reaction Ir(MeCp)(cod)* + O* → Ir(cod)* + cyclo[C(CH3)(O)CHCHCHCH]* on Ir(211), cod: 1,5-cyclooctadiene / harmonic transition-state theory on rev-vdW-DF2 (remark: this method missed its lab check on barriers; an adsorbate's ring lies on the surface, and has nearly left its metal; the saddle is only one stage's, and another may be higher; a much lower path may exist; DFT didn't follow the whole path) / log10 of the forward rate constant in s⁻¹ (200 °C, per site at unit coverages) -18.0 / log10 of the forward rate constant in s⁻¹ (300 °C, per site at unit coverages) -12.6 / log10 of the forward rate constant in s⁻¹ (400 °C, per site at unit coverages) -8.9
Nb(CH₃)₃Cl₂(ads) → Nb(CH₂)(CH₃)₂Cl₂(ads) + H(ads) on NbSi₂(101̄2) (Si termination, Cl precoverage 7.8 nm⁻²), surface cell area 1.53 nm² / harmonic transition-state theory on optB88-vdW//rev-vdW-DF2 (remark: the same calculation in rev-vdW-DF2 missed its lab check on clean surfaces' barriers; the surface itself rearranges; an adsorbed state may be short-lived; the layer has a lower arrangement that the search missed; the layer rearranges into a higher form than its reference, and a lower one may exist; may be too fast, as any rise to the separated fragments isn't counted) / log10 of the forward rate constant in s⁻¹ (200 °C) -12.9 / log10 of the forward rate constant in s⁻¹ (300 °C) -9.3 / log10 of the forward rate constant in s⁻¹ (400 °C) -6.8
AlHCl* dissociating to AlCl* + H* on Al/Cu-terminated θ-CuAl₂(101) / harmonic transition-state theory on rev-vdW-DF2 (remark: this method missed its lab check on barriers) / log10 of the forward rate constant in s⁻¹ (200 °C) 10.1 / log10 of the forward rate constant in s⁻¹ (300 °C) 10.6 / log10 of the forward rate constant in s⁻¹ (400 °C) 11.0 / log10 of the backward rate constant in s⁻¹ (300 °C, per site at unit coverages) 9.1
the reaction Ru(PF3)* → Ru* + PF3* on Al/Ru-terminated RuAl(110) / harmonic transition-state theory on rev-vdW-DF2 (remark: this method missed its lab check on barriers) / log10 of the forward rate constant in s⁻¹ (200 °C) 9.1 / log10 of the forward rate constant in s⁻¹ (300 °C) 9.6 / log10 of the forward rate constant in s⁻¹ (400 °C) 10.0 / log10 of the backward rate constant in s⁻¹ (300 °C, per site at unit coverages) 4.7
reaction Ru(cymene)(chd)* → Ru(chd)* + cymene* on Ru(10-15) precovered with 5.9 NH per nm², 1.69 nm² cell, chd: 1,3-cyclohexadiene, cymene: p-cymene / harmonic transition-state theory on rev-vdW-DF2 (remark: this method missed its lab check on clean surfaces' barriers; the layer rearranges into a higher form than its reference, and a lower one may exist; an adsorbate's ring lies on the surface, and has nearly left its metal; an adsorbed state may be short-lived; the barrier may be far too high, as the path may not begin at the reactant's lowest pose; the search may have missed a lower arrangement of the layer; may be too fast, as any rise to the separated fragments isn't counted) / log10 of the forward rate constant in s⁻¹ (200 °C) 0.6 / log10 of the forward rate constant in s⁻¹ (300 °C) 2.8 / log10 of the forward rate constant in s⁻¹ (400 °C) 4.3
reaction Mo(CH2CHCH2)Cp(CO)2* + O* → Mo(CH2CCH2)Cp(CO)2* + OH* on Mo(111) / harmonic transition-state theory on optB88-vdW//rev-vdW-DF2 (remark: the same calculation in rev-vdW-DF2 missed its lab check on barriers) / log10 of the forward rate constant in s⁻¹ (200 °C, per site at unit coverages) -0.5 / log10 of the forward rate constant in s⁻¹ (300 °C, per site at unit coverages) 2.1 / log10 of the forward rate constant in s⁻¹ (400 °C, per site at unit coverages) 4.0 / log10 of the backward rate constant in s⁻¹ (300 °C, per site at unit coverages) 2.2
reaction SiH₃CH₃* → CH₃* + SiH₃* on the Ni/Si termination of NiSi(111) precovered by PF₃ at 2.6 per nm², surface cell area 1.16 nm² / harmonic transition-state theory on RPBE//rev-vdW-DF2 (remark: the reactant is unbound in this method, so this means little) / log10 of the forward rate constant in s⁻¹ (200 °C) -7.5 / log10 of the forward rate constant in s⁻¹ (300 °C) -4.2 / log10 of the forward rate constant in s⁻¹ (400 °C) -1.9
surface reaction SiH₃CH₃(ads) → SiH₂CH₃(ads) + H(ads) on Co/Si-terminated CoSi(100) initially covered with PF₃ at 4.3 per nm², surface cell area 1.17 nm² / harmonic transition-state theory on RPBE//rev-vdW-DF2 / log10 of the forward rate constant in s⁻¹ (200 °C) 10.2 / log10 of the forward rate constant in s⁻¹ (300 °C) 10.6 / log10 of the forward rate constant in s⁻¹ (400 °C) 11.0 / log10 of the backward rate constant in s⁻¹ (300 °C, per site at unit coverages) 12.4 / log10 of the reaction probability per collision from the gas (300 °C, if the layer doesn't block it) -6.2
reaction Rh(hfac)(CO)2* → Rh(hfac)(CO)* + CO* on Rh(111) precovered with 5.7 CO per nm², 1.57 nm² cell, hfac: hexafluoroacetylacetonate / harmonic transition-state theory on rev-vdW-DF2 (remark: this method missed its lab check on clean surfaces' barriers; may be too fast, as any rise to the separated fragments isn't counted) / log10 of the forward rate constant in s⁻¹ (200 °C) 10.4 / log10 of the forward rate constant in s⁻¹ (300 °C) 11.0 / log10 of the forward rate constant in s⁻¹ (400 °C) 11.3 / log10 of the reaction probability per collision from the gas (300 °C, if the layer doesn't block it) 0.0
reaction Hf(N(CH3)2)4(NH2)* → Hf(N(CH3)2)4(NH)* + H* on Hf/N-terminated HfN(100) / harmonic transition-state theory on optB88-vdW//rev-vdW-DF2 (remark: the same calculation in rev-vdW-DF2 missed its lab check on barriers) / log10 of the forward rate constant in s⁻¹ (200 °C) 2.3 / log10 of the forward rate constant in s⁻¹ (300 °C) 4.1 / log10 of the forward rate constant in s⁻¹ (400 °C) 5.5 / log10 of the backward rate constant in s⁻¹ (300 °C, per site at unit coverages) -4.0
reaction Hf(CH3O)(MeCp)2(CH3)* → Hf(CH3O)(MeCp)2(CH2)* + H* on Si-terminated HfSi(210) (axes b < c < a) / harmonic transition-state theory on optB88-vdW//rev-vdW-DF2 (remark: the same calculation in rev-vdW-DF2 missed its lab check on barriers) / log10 of the forward rate constant in s⁻¹ (200 °C) 0.3 / log10 of the forward rate constant in s⁻¹ (300 °C) 2.6 / log10 of the forward rate constant in s⁻¹ (400 °C) 4.2 / log10 of the backward rate constant in s⁻¹ (300 °C, per site at unit coverages) -1.1 / log10 of the reaction probability per collision from the gas (300 °C) -1.5
the reaction Al(iPr-amd)(CH3)2* → Al(iPr-amd)(CH3)* + CH3* on Al-terminated Ni2Al3(10-11), iPr-amd: N,N'-diisopropylacetamidinate / harmonic transition-state theory on r²SCAN+rVV10//rev-vdW-DF2 (remark: the same calculation in rev-vdW-DF2 missed its lab check on barriers; the barrier may be too low, as DFT didn't follow the whole path; the barrier may be far too high, as the path may not begin at the reactant's lowest pose) / log10 of the forward rate constant in s⁻¹ (200 °C) 6.2 / log10 of the forward rate constant in s⁻¹ (300 °C) 7.6 / log10 of the forward rate constant in s⁻¹ (400 °C) 8.5 / log10 of the backward rate constant in s⁻¹ (300 °C, per site at unit coverages) -1.0 / log10 of the reaction probability per collision from the gas (300 °C) 0.0
reaction Mo((CH3)3CN)2(N(CH3)2)2* + H* → Mo((CH3)3CN)2(N(CH3)2)* + HN(CH3)2* on Mo/Si-terminated tetragonal MoSi2(110) / harmonic transition-state theory on RPBE//rev-vdW-DF2 / log10 of the forward rate constant in s⁻¹ (200 °C, per site at unit coverages) 5.8 / log10 of the forward rate constant in s⁻¹ (300 °C, per site at unit coverages) 7.3 / log10 of the forward rate constant in s⁻¹ (400 °C, per site at unit coverages) 8.4 / log10 of the backward rate constant in s⁻¹ (300 °C, per site at unit coverages) -8.6
reaction H2* → 2 H* on Si-terminated CoSi2(111) precovered with 10.8 H per nm², surface cell area 1.12 nm² / harmonic transition-state theory on r²SCAN+rVV10//rev-vdW-DF2 (remark: the same calculation in rev-vdW-DF2 missed its lab check on clean surfaces' barriers) / log10 of the forward rate constant in s⁻¹ (200 °C) 1.9 / log10 of the forward rate constant in s⁻¹ (300 °C) 3.2 / log10 of the forward rate constant in s⁻¹ (400 °C) 4.2 / log10 of the backward rate constant in s⁻¹ (300 °C, per site at unit coverages) 1.2 / log10 of the reaction probability per collision from the gas (300 °C, if the layer doesn't block it) -8.6
the reaction Si3H8* → SiH3SiH2SiH2* + H* on Si-terminated Mo3Si(110) precovered with 8.9 Si per nm², 1.35 nm² cell / harmonic transition-state theory on r²SCAN+rVV10//rev-vdW-DF2 (remark: the same calculation in rev-vdW-DF2 missed its lab check on clean surfaces' barriers) / log10 of the forward rate constant in s⁻¹ (200 °C) 7.6 / log10 of the forward rate constant in s⁻¹ (300 °C) 8.1 / log10 of the forward rate constant in s⁻¹ (400 °C) 8.6 / log10 of the backward rate constant in s⁻¹ (300 °C, per site at unit coverages) 0.3 / log10 of the reaction probability per collision from the gas (300 °C) -3.7
Al(CH₃)₂Cl(ads) → Al(CH₃)₂(ads) + Cl(ads) on Al₃Ti(110) (Al termination, I precoverage 6.4 nm⁻²), surface cell area 1.4 nm² / harmonic transition-state theory on r²SCAN+rVV10//rev-vdW-DF2 (remark: the same calculation in rev-vdW-DF2 missed its lab check on clean surfaces' barriers; the surface itself rearranges; the layer rearranges into a lower form than its reference; an adsorbed state may be short-lived; the layer has a lower arrangement that the search missed; the saddle has no imaginary mode on a rigid slab; counts from the reactant's rearranged layer; the top may be too high, as its layer is in a higher form than the reactant's; may be too fast, as any rise to the separated fragments isn't counted) / log10 of the forward rate constant in s⁻¹ (200 °C) 3.9 / log10 of the forward rate constant in s⁻¹ (300 °C) 5.3 / log10 of the forward rate constant in s⁻¹ (400 °C) 6.3